Computed values

Within LAK on r2SCAN geometries, an O atom (bonded to 1 In, 1 Ga and 1 Zn at 1.83 to 2.14 Å) in a-InGaZnO₄ (low density, 4.75 g/cc) (defect-free, quenched sample 4) (remark: such values missed their lab check; a learned potential made the glass) is found to have a quadrupole coupling C_Q of ¹⁷O of 4.68 MHz.